First-principles data

monoclinic K(HF)2(AsF6) (C2/m)
functional: HSE06
computed least direct gap: 8.35 eV
computed band gap with spin-orbit coupling: 8.30 eV

orthorhombic LiPaGeS4 (Imma)
functional: r²SCAN
computed least direct gap: 1.05 eV
computed band gap with spin-orbit coupling: 0.81 eV

AgUBr6 (C2)
functional: HSE06
computed least direct gap: 2.33 eV

orthorhombic Mn2Fe5Si8O24 (Pnnm)
functional: HSE06
computed least direct gap: 1.75 eV

monoclinic Ca3Ag2Br8 (C2/m)
functional: HSE06
computed least direct gap: 4.38 eV
computed band gap with spin-orbit coupling: 4.32 eV

triclinic C24H24FeN6O2Se2 (P-1)
functional: HSE06
computed least direct gap: 2.41 eV

monoclinic C6H6Au2N4Sn (C2/c)
functional: HSE06
computed least direct gap: 2.80 eV
computed band gap with spin-orbit coupling: 2.61 eV
computed least direct gap with spin-orbit coupling: 2.62 eV

monoclinic (BBrCl2)(BBr3) (Pm)
functional: HSE06
computed least direct gap: 5.21 eV
computed band gap with spin-orbit coupling: 4.82 eV